At the DFT-PBEsol level, orthorhombic SrCa2SSe2 (Immm) (-1.2% biaxial strain in the (001) plane) shows a softest optical mode frequency at q = 0 (negative if unstable) of 109.9 1/cm, an orientationally averaged electronic relative permittivity ε_r,∞ of 5.560 and a static refractive index n(0) averaged over directions of 2.358.

According to vdW-DF-cx, orthorhombic intermetallic Ir3Mg (Cmmm) has a softest optical mode frequency at q = 0 (negative if unstable) of 66.07 1/cm.